First-principles data

crystal & symmetry & theory & resistivity times mean free path along worst axis [×10⁻¹⁶ Ω m²] \\
\hline
Sr$_3$Ni$_2$Zn$_4$ intermetallic & C2/m & r²SCAN & 34.8 \\
Ti$_5$Nb$_3$ intermetallic & Pmm2 & r²SCAN & 27.2 \\
yttrium rhodium gallium silicide (Y$_2$Rh$_3$GaSi$_4$) & P$\bar{4}$m2 & r²SCAN & 35.6 \\
Y$_2$CBi & R$\bar{3}$m & r²SCAN & 134 \\
VCr$_3$Mn$_2$ intermetallic & Cm & r²SCAN & 18.7 \\
yttrium iridium silicide (Y$_5$Ir$_4$Si$_{14}$) & P2$_1$/c & r²SCAN & 53.0 \\
Zr4ZnSi & P4/mcc & r²SCAN & 17.2 \\
SrCaPd$_4$Sn$_2$ intermetallic & P$\bar{6}$m2 & r²SCAN & 21.6 \\